Calculated properties

Within r²SCAN, TaW on amorphous Al2O3 (remark: a learned potential made the glass) is found to have a work function of the parted electrode of 4.10 eV and a unrelaxed work of separation of 2.91 J/m². CuGaTe<sub>2</sub> (110) [I-42d] with a Si<sub>2</sub>CN<sub>4</sub> (100) [Aea2] overlayer was studied in r2SCAN+rVV10 with HSE06 band edges, where its valence offset (film less substrate) equals -2.04 eV and its conduction offset (film less substrate) equals 2.53 eV.